{"compound": "dimerized Si(100) slab (2×1 reconstruction, one terminal H per dimer atom)", "system": "band of the twist of CH2 bonded to C and Si (mixed with the rock of CH3 bonded to C; the lower in wavenumber of 2 such; one mode per cell) at the reacting site after the step Si-H* + Si(nPr)(OMe)3 → Si-Si(nPr)(OMe)2* + MeOH, cell area 1.2 nm²", "method": "rev-vdW-DF2", "remark": "not checked against measurements; the product may have lower forms", "infrared intensity (per cell, field normal to the surface) [km/mol]": 4.7}